Simulation summary

[DFT-r2SCAN] amorphous InGaZnO4 (cooled at 3 K/ps), In atom (bonded to 6 O; 3.85 Å from the defect) at interstitial H (charge +1; as a hydroxyl; nearest metals Zn at 2.6 Å, Ga at 2.6 Å, Zn at 2.7 Å, In at 2.8 Å and In at 3.2 Å) (remark: not checked against measurements; a learned potential made the glass; includes a lasting rearrangement of the glass; without the cell's charged background, about 0.2 eV higher per unit of positive charge; with the core hole its sign may differ): In 1s binding energy shift in the initial-state approximation, relative to the In mean in the pristine film = 0.00 eV, ΔEB(In 1s, initial state) with respect to the same site in the defect-free cell = 0.09 eV